Within r2SCAN+rVV10, Ge2BiSc3Te8 (space group Pm) (+0.5% uniaxial strain along [010]) is found to have a unit cell dimension a of 7.201 Å, a lattice parameter b of 4.155 Å, a c lattice constant of 14.47 Å, a ρ of 5.873 g/cm^3, an average nearest-neighbor distance ⟨d_NN⟩ of 2.878 Å and a distance from tellurium to the closest atom in its first coordination shell of 2.794 Å. GaAlPAs (space group Pmm2) ((100) biaxial strain, ε = +0.75%) was studied in PBEsol, where its unit cell dimension a equals 3.915 Å, its lattice parameter b equals 3.964 Å, its c lattice constant equals 5.597 Å, its ρ equals 3.873 g/cm^3, its average nearest-neighbor distance ⟨d_NN⟩ equals 2.400 Å and its distance from gallium to the closest atom in its first coordination shell equals 2.384 Å. NbAl6 (space group C2/m) was studied in r²SCAN, where its unit cell dimension a equals 9.550 Å, its lattice parameter b equals 2.842 Å, its c lattice constant equals 8.557 Å, its ρ equals 3.699 g/cm^3, its average nearest-neighbor distance ⟨d_NN⟩ equals 2.766 Å and its β (conventional cell) equals 99.91 degrees. Zr3HfO8 (space group Pmm2) was studied in PBEsol, where its unit cell dimension a equals 3.579 Å, its lattice parameter b equals 7.155 Å, its c lattice constant equals 5.165 Å, its ρ equals 7.285 g/cm^3, its average nearest-neighbor distance ⟨d_NN⟩ equals 2.070 Å and its distance from hafnium to the closest atom in its first coordination shell equals 2.062 Å. Within HSE06, MgCdZn4O6 (space group P3) ((0001) biaxial strain, ε = +3%) is found to have a unit cell dimension a of 5.926 Å, a c lattice constant of 5.111 Å, a ρ of 5.279 g/cm^3, an average nearest-neighbor distance ⟨d_NN⟩ of 2.009 Å, a distance from oxygen to the closest atom in its first coordination shell of 1.966 Å and a first-shell O bond distance (max.) of 2.274 Å. Ag5Au2 (space group C2/m) was studied in r²SCAN, where its unit cell dimension a equals 5.041 Å, its lattice parameter b equals 2.916 Å, its c lattice constant equals 16.63 Å, its ρ equals 12.74 g/cm^3, its average nearest-neighbor distance ⟨d_NN⟩ equals 2.885 Å and its β (conventional cell) equals 95.62 degrees. strontium orthostannate (space group Fddd) was studied in r²SCAN, where its unit cell dimension a equals 6.841 Å, its lattice parameter b equals 11.02 Å, its c lattice constant equals 13.12 Å, its ρ equals 4.809 g/cm^3 and its average nearest-neighbor distance ⟨d_NN⟩ equals 2.113 Å. Within r²SCAN, Ni5B2 (space group Cmmm) (no spin) is found to have a unit cell dimension a of 3.032 Å, a lattice parameter b of 15.10 Å, a c lattice constant of 2.766 Å, a ρ of 8.266 g/cm^3 and an average nearest-neighbor distance ⟨d_NN⟩ of 2.038 Å. Ca2MgPt4Ge3 (space group P-4m2) ((110) biaxial strain, ε = -2%) was studied in r²SCAN, where its unit cell dimension a equals 4.258 Å, its c lattice constant equals 10.46 Å, its ρ equals 9.671 g/cm^3, its average nearest-neighbor distance ⟨d_NN⟩ equals 2.619 Å, its distance from germanium to the closest atom in its first coordination shell equals 2.417 Å and its first-shell Ge bond distance (max.) equals 2.582 Å. Within r2SCAN+D3(BJ), TiSnSSe3 (space group Cm) ((100) biaxial strain, ε = +2%) is found to have a unit cell dimension a of 13.48 Å, a lattice parameter b of 3.699 Å, a c lattice constant of 6.615 Å, a ρ of 4.998 g/cm^3, an average nearest-neighbor distance ⟨d_NN⟩ of 2.565 Å and a distance from titanium to the closest atom in its first coordination shell of 2.420 Å. Within PBEsol, Co5PdNi2 (space group R3m) (at 15 GPa) is found to have a unit cell dimension a of 2.463 Å, a c lattice constant of 47.70 Å, a ρ of 10.30 g/cm^3, an average nearest-neighbor distance ⟨d_NN⟩ of 2.404 Å, a distance from cobalt to the closest atom in its first coordination shell of 2.382 Å and a first-shell Co bond distance (max.) of 2.580 Å. MoSn2O6 (space group P42/mnm) was studied in r²SCAN, where its unit cell dimension a equals 4.729 Å, its c lattice constant equals 9.640 Å, its ρ equals 6.615 g/cm^3 and its average nearest-neighbor distance ⟨d_NN⟩ equals 2.035 Å.